Simulation summary

monoclinic TlHg2LiTe2Se2 (space group C2, monoclinic)
functional: DFT-PBEsol
remark: without LO-TO splitting
ω_max(Γ): 369 cm⁻¹

orthorhombic AuZnRbS2 (space group Cmme, orthorhombic)
functional: DFT (r2SCAN)
remark: without LO-TO splitting
ω_max(Γ): 335 cm⁻¹

trigonal Zn4Mg2S3Te3 (space group P3m1, trigonal)
functional: PET-OMAD-S (machine-learned potential)
remark: without LO-TO splitting
ω_max(Γ): 369 cm⁻¹

Co2SiGe2 (space group P-3m1), on the lattice of Co2GaGe2
functional: DFT (r2SCAN)
remark: without LO-TO splitting
ω_max(Γ): 304 cm⁻¹

tetragonal ZrNb2Mg2 (space group I4/mmm, tetragonal)
functional: DFT (r2SCAN)
remark: without LO-TO splitting
ω_max(Γ): 249 cm⁻¹

rhombohedral Au3Ba2 (space group R-3m, rhombohedral)
functional: hybrid DFT (HSE06)
remark: without LO-TO splitting
ω_max(Γ): 106 cm⁻¹

tetragonal CuGeP2 (space group I-42d, tetragonal)
functional: DFT-PBEsol
remark: without LO-TO splitting
ω_max(Γ): 357 cm⁻¹

monoclinic SnThK2S4 (space group P2/m, monoclinic), lattice parameters set to Tl2ThSnS4 values
functional: DFT (r2SCAN)
remark: without LO-TO splitting
ω_max(Γ): 289 cm⁻¹

monoclinic ordered Cd0.6Zn0.4Se0.6S0.2Te0.2 (space group Cm, monoclinic)
functional: DFT (r2SCAN)
remark: without LO-TO splitting
ω_max(Γ): 298 cm⁻¹

Hg2MgZn3S6 (space group Cm), +4.5% shear strain between [001] and [010]
functional: hybrid DFT (HSE06)
remark: without LO-TO splitting
ω_max(Γ): 357 cm⁻¹

monoclinic PbCaSr2S4 (space group P2/m, monoclinic)
functional: DFT-PBEsol
remark: without LO-TO splitting
ω_max(Γ): 253 cm⁻¹

orthorhombic SnGe5 (space group Imm2, orthorhombic), +4.5% biaxial strain parallel to (010), zero out-of-plane strain
functional: PET-MAD-S 1.6 (machine-learned potential)
remark: without LO-TO splitting
ω_max(Γ): 255 cm⁻¹

orthorhombic AlGa3BSb5 (space group Imm2, orthorhombic)
functional: DFT (r2SCAN)
remark: without LO-TO splitting
ω_max(Γ): 496 cm⁻¹

β-ZrSi, biaxially strained by +2% in the (010) plane
functional: hybrid DFT (HSE06)
remark: without LO-TO splitting
ω_max(Γ): 370 cm⁻¹

orthorhombic ordered Hg0.5Mg0.5Se (space group Pmc21, orthorhombic), +3.6% biaxial strain parallel to (001), zero out-of-plane strain
functional: DFT-PBEsol
remark: without LO-TO splitting
ω_max(Γ): 247 cm⁻¹

C3S2 (space group Cmce), at 2 GPa
functional: optPBE-vdW
remark: without LO-TO splitting
ω_max(Γ): 2139 cm⁻¹